Calculated properties

one-shot HSE06 on r2SCAN+rVV10 orbitals and geometries predicts that a free-standing (101) film of 5 cation layers cut from tetragonal (P42/nmc) HfO2 (indexed on a 3.6 × 3.6 × 5.2 Å cell, with 1 × (3 O replaced by 2 N) on each face per 45 Å² cell) (remark: not checked against measurements) has a parent bulk phase energy with the monoclinic (P21/c) bulk set to zero of 155.5 meV per cation.